First-principles data

| compound | space group | theory | ρa(300 K) [μΩ cm] | electrical resistivity along the c axis at room temperature [μΩ cm] |
|---|---|---|---|---|
| Sc2PtAuGe2 | #156 | PBEsol + SOC | 24 | 41 |